crystal & symmetry & method & remark & electron effective mass [m0] \\
\hline
La$_2$GaCu$_3$O$_6$ & C2/m, #12 & DFT-PBEsol & doubtful: it relaxed to a cell whose proportions differ from the given one's by over 8% & 0.82 \\
BiFeB$_2$O$_6$ & R$\bar{3}$, #148 & DFT-PBEsol & not the ground state; doubtful: two programs disagree under PBEsol & 1.70 \\
SbSe$_2$S$_3$F & P1, #1 & r2SCAN+D3(BJ) & doubtful & 0.82 \\
LiAlC$_2$O$_6$ & R$\bar{3}$, #148 & DFT-PBEsol & - & 1.09 \\
BiSbIn$_2$O$_6$ & Pmn2$_1$, #31 & DFT (LDA) & - & 0.57 \\
K$_3$MgCdBiO$_6$ & C2, #5 & DFT-PBEsol & - & 0.40 \\
Hf$_2$NiS$_4$ & Cm, #8 & DFT-r2SCAN & doubtful: the gap is so narrow that the bands may be inverted & 0.71 \\
Ba$_3$Lu$_4$O$_9$ & R32, #155 & DFT-r2SCAN & - & 0.59 \\
LiCaCl$_3$ & R3c, #161 & DFT-HSE06 & - & 0.43 \\
SrAl$_2$C$_2$ & P$\bar{3}$m1, #164 & DFT (LDA) & - & 0.36 \\
CaMg3Sb2N6 & P1 & HLE17 & - & 0.31 \\
KHCl$_2$ & I4/mcm, #140 & DFT-PBEsol & - & 0.42 \\
Na2LiAu3C6 & R32 & BLYP & - & 0.36 \\
CaCuTeF & P4/nmm, #129 & LAK & - & 0.58 \\
CsBaSrO6I & R3 & DFT-PBEsol & doubtful & 0.62 \\
Pb$_7$S$_5$SeTe & R3m, #160 & DFT-PBEsol & doubtful: the gap is so narrow that the bands may be inverted & 0.12 \\
CuHg$_2$GaTe$_3$S & Cm, #8 & DFT-HSE06 & - & 0.06 \\
CsLiCdSe2 & I-4m2 & DFT-r2SCAN & - & 0.22 \\
Ca$_2$TiPbO$_6$ & Fm$\bar{3}$m, #225 & mBEEF & - & 0.37 \\
Li$_2$YSbTe$_2$Se$_2$ & P2/m, #10 & DFT (LDA) & doubtful & 0.31 \\
BiScO$_2$S & P4mm, #99 & DFT (LDA) & - & 0.30 \\
KLiMgO2 & C2/m & DFT-PBEsol & - & 0.43 \\
Al$_2$SnS & I$\bar{4}$2d, #122 & EV93 & - & 0.38 \\
InAl$_2$NP$_2$ & I$\bar{4}$m2, #119 & DFT-r2SCAN & - & 0.13 \\
K$_4$SeS$_3$ & P3m1, #156 & DFT-PBEsol & - & 0.57 \\
W$_2$TiS$_5$Te & Cm, #8 & HSE06+D3(BJ) & - & 1.28 \\
Na$_2$TlInBr$_4$ & P2/m, #10 & N12 & doubtful & 0.59 \\
Fr2ZnCdI6 & P-3m1 & DFT-PBEsol & - & 0.53 \\
Ti$_2$Pt$_2$GeSi & R3m, #160 & DFT-PBEsol & - & 0.54 \\
Sr4CdHgAs4 & Cm & AM05 & doubtful: the gap is so narrow that the bands may be inverted & 0.06 \\
RbSnP & R3m, #160 & DFT-r2SCAN & doubtful & 0.36 \\
CsRbS2 & Pmc21 & DFT-PBEsol & - & 0.97 \\